1. AsON (#24): an optimally tuned hybrid (PBE-based) tuned short-range exact-exchange mixing parameter 23.8 %, ⟨r²⟩ − ⟨r⟩² of the Wannier function used for tuning 2.18 Å²
2. Pb₃TiO₅ (#4): r²SCAN Eb (hydrogenic acceptor) 113.5 meV, acceptor Bohr radius 3.9 Å, shallow-donor binding energy in the hydrogenic effective-mass approximation 62.1 meV, hydrogenic donor radius 6.7 Å, static relative permittivity εr screening a point charge 18.2
3. LiMg2AlTeSe3 (Pmn21): r2SCAN+rVV10 V/N 26.2 Å³ per atom
4. RbYP₄O₁₂ (#14): r²SCAN equilibrium crystal shape (ECS) flatness 1.65, proportion of the equilibrium particle surface occupied by the dominant facet type 40 %, Wulff-averaged surface energy 0.57 J/m^2, ΔEf (5 nm particle) -2.602 eV/atom